Calculated properties

Task: estimate the HSE06 result for MgIn₂Te₄ (magnesium indium telluride) (I-4).
Answer: computed least direct gap 2.01 eV

Q: What does r2SCAN+rVV10 give for the (11-2) surface of Sr3La(CN2)2F5 (Cm) (remark: may be polar)?
A: The surface energy is 1.16 J/m².

Q: What does Boltzmann equation in r2SCAN+rVV10 give for TlGe₃SbTe₅ (R3m)?
A: The share of the lattice thermal conductivity that is tunnelling between modes in r2SCAN with dispersion forces at 300 K is 28.8 %, the ratio of the best direction's lattice thermal conductivity to the worst's at 300 K by the Boltzmann equation in r2SCAN is 2.00, the lattice thermal conductivity in its worst direction at 300 K by the Boltzmann equation in r2SCAN is 0.53 W/(m K), the mean width of the phonons, as a share of their frequency, in r2SCAN with dispersion forces at 300 K is 3.8 % and the mean lattice thermal conductivity at 300 K by the Boltzmann equation in r2SCAN is 0.88 W/(m K).

Q: What does PBEsol, with HSE06's band energies give for zinc-blende ZnSe (F-43m)?
A: The acoustic phonons' share of the electrons' resistance, to the nearest 5% is 0.00 %, the momentum relaxation time of electrons is 60 fs, the electron mobility from full matrix elements, along the best axis is 740 cm²/(V s), the size of the Seebeck coefficient with 10¹⁸ electrons per cm³, by that model is 210 μV/K, the electrons' density-of-states mass on HSE06's bands is 0.14 mₑ and the acoustic phonons' share of the holes' resistance, to the nearest 5% is 5 %.

Task: estimate the r2SCAN result for spinel zinc indate.
Answer: strongest infrared line 362 cm⁻¹, strength of the strongest infrared line 3401 km/mol per formula unit, strength per volume of all the infrared lines 46.73 km/mol per Å³, share of the strongest infrared line in the strength of all 82 % and highest vibration at Γ, without the longitudinal shift 596 cm⁻¹

Task: estimate the HSE06 result for paraelectric strontium bismuth tantalate (I4/mmm).
Answer: net magnetic moment 0.00 μB per atom

Q: What does r2SCAN+rVV10 give for Sc₃AuO (Imma)?
A: The formation energy is -1.81 eV per atom.

Task: estimate the r2SCAN+rVV10 result for Sm₂MgS₄ (Fd-3m).
Answer: lattice thermal conductivity in its best direction at 300 K by the Boltzmann equation in r2SCAN 5.79 W/(m K)

Q: What does HSE06 give for BaMg₂O₃ (Immm)?
A: The formation energy is -2.67 eV per atom.

Q: What does r2SCAN+rVV10 give for MgZn₂Se₃ (Cc)?
A: The lattice thermal conductivity in its best direction at 300 K by the Boltzmann equation in r2SCAN is 12.27 W/(m K).

Q: What does r2SCAN give for the (01-11) surface of Rh2Ag (P-3m1)?
A: The surface energy is 1.64 J/m².

Q: What does r2SCAN give for Pr₂PdGa₇ (P-4m2) (remark: 4f moments left out)?
A: The net magnetic moment is 0.00 μB per atom.

Q: What does r2SCAN+rVV10 give for Bi₃SiS₆ (Cmc2₁)?
A: The density is 5.70 g/cm³, the energy above competing phases is 99 meV/atom, the cohesive energy is 3.52 eV/atom and the states at Fermi level is 0.47 per eV per atom.

Q: What does HSE06 with spin-orbit coupling give for NaAuO₂ (sodium aurate) (Cmcm)?
A: The inversion energy by HSE06 (negative if inverted) is 3.77 eV, the band gap by HSE06 with spin-orbit coupling is 2.86 eV and the topological band gap by HSE06 is 0.00 eV.

Task: estimate the PBEsol result for TbTi₂Ga₄ (I4/mmm).
Answer: bulk modulus 106 GPa

Q: What does r2SCAN+rVV10 give for Nb₂Se (C2/m)?
A: The bulk modulus is 134 GPa.